1. ordered In0.4Ga0.6Sb0.2As0.8 (space group R3m, rhombohedral): PET-MAD-S 1.6 (machine-learned potential) bulk modulus 55 GPa